Within r²SCAN+rVV10, ScNbOSe3 [R-3m] is found to have an atomic volume of 18.9 A^3/atom.
A (011) slab of Zn2Ta2O7 [P-1] was studied in r²SCAN, where its specific surface energy equals 0.59 J m-2.
Within r²SCAN, MnFe2S4 [Pmn21] is found to have a net spin moment of 0.00 μB/atom.
MoAgSi2 [Pmmn] was studied in r²SCAN, where its E_form equals -0.10 eV per atom.
Within r²SCAN+rVV10, Ga3Se4 [P-3m1] is found to have a density of 5.21 g/cc, a decomposition energy (negative if stable) of 63 meV/atom and a cohesive energy of 3.47 eV per atom.
Within r²SCAN+rVV10, GeO [C2/m] (NM calculation) is found to have an atomic volume of 15.9 A^3/atom.
TlAgZn2O4 [R-3m] was studied in r²SCAN, where its net spin moment equals 0.00 μB/atom.
Within HSE, GeTc2O6 [P-31m] is found to have a theoretical Eg^dir of 3.13 eV, a density of 6.79 g/cc and a decomposition energy (negative if stable) of 91 meV/atom.
Mn4Fe3Se8 [P-3m1] was studied in r²SCAN, where its net spin moment equals 0.40 μB/atom.
A (211) slab of Nb6BiSb [Pm-3] was studied in r²SCAN, where its work function equals 3.79 eV.
Within r²SCAN, KNa2Sc2TiSe6 [P31m] is found to have a theoretical Eg^dir of 0.59 eV and a theoretical electronic band gap Eg with SOC included of 0.54 eV.
SrScO2 [P4/mmm] was studied in r²SCAN, where its E_form equals -3.08 eV per atom.
Within r²SCAN+U, Fe2O(AsO4) [C2/c] is found to have an atomic volume of 12.0 A^3/atom.
Mg3VNiCu [F-43m] was studied in r²SCAN, where its largest site-resolved magnetic moment equals 1.62 μB, its volume magnetization μ0M equals 0.12 T, its magnitude of the spin polarisation of the Fermi-level density of states equals 15 % and its magnetic energy difference ΔE = E_other − EFM (lowest-energy other order) equals -36 meV per magnetic atom.
The (100) surface of Fe6GaAl5 [Cmmm] was studied in r²SCAN, where its work function equals 4.53 eV.
Within r²SCAN+rVV10, Ti2SnO6 [P21/c] is found to have a density of 5.32 g/cc, a decomposition energy (negative if stable) of 11 meV/atom and a cohesive energy of 6.27 eV per atom.
Within HSE, LiFeO2 [Fdd2] is found to have a theoretical Eg^dir of 4.66 eV and a density of 3.07 g/cc. In experiments on LiFeO2 (cubic, Fm-3m), the density is 4.368 g/cm³ (single crystal).
Within r²SCAN, O'3-NaNiO2 [C2/m] is found to have an E_form of -1.40 eV per atom.
Within r²SCAN+DMFT at 600 K with a fixed double counting, paramagnetic, Li2NiN [P-3m1] (double counting: fixed, bands: r2scan, kelvin: 600) is found to have a DMFT-calculated electronic gap of the paramagnet of 0.0 eV, a DMFT long-time local moment along one axis in the paramagnetic state, maximum over sites of 0.21 μB and a largest unscreened (instantaneous) local moment along one axis within DMFT of 1.07 μB.
Within r²SCAN+U+rVV10, TiCF7 [I4/mmm] is found to have an atomic volume of 12.2 A^3/atom.
Si3P4 [P-3m1] was studied in r²SCAN+rVV10, where its E_form equals -0.14 eV per atom.
delta-AlO(OH) [Pmn21] was studied in r²SCAN+rVV10, where its net spin moment equals 0.00 μB/atom.
Within r²SCAN+rVV10, CuHgPCl [C2/m] is found to have a theoretical band-gap energy of 0.00 eV.
Within HSE, AlV2O4 [I-4m2] is found to have a largest site-resolved magnetic moment of 1.80 μB, a volume magnetization μ0M of 0.00 T and a magnetic energy difference ΔE = E_other − EFM (lowest-energy other order) of -216 meV per magnetic atom.